{"compound": "perovskite-type KNbO3", "system": "(111) film at 0% biaxial strain, space group Cm, pseudocubic axes a ≤ b ≤ c, single domain at 0 K and fixed strain", "method": "PBEsol", "remark": "the same calculation in r2SCAN+rVV10 missed its lab check; functionals give different space groups; the cell is polar, so this may be a frozen ferroelectric's response; r2SCAN+rVV10 missed a lab check of how strain shifts anatase's soft mode", "through-thickness polarization induced by a 1 MV/cm field (polarity with the stronger response) [μC/cm2]": 4.99, "capacitive energy density at 1 MV/cm (E ⊥ film plane, softer bias direction) [J/cm³]": 2.59}